Compound & Symmetry & Method & VRH shear modulus G [GPa] & Polycrystalline Young's modulus (Hill) [GPa] & Total energy with respect to the I4/mmm structure [meV atom⁻¹] & Hill-averaged Poisson ratio & Longitudinal wave speed c$_{L}$ in a polycrystal [km s⁻¹] & Transverse elastic wave velocity in the polycrystal [km s⁻¹] \\
\hline
orthorhombic Ni$_{3}$Mo & Pmmm & MACE-MPA-0 (machine-learned potential) & 85.31 & 225.3 & 69.51 & 0.320 & 5.875 & 3.021 \\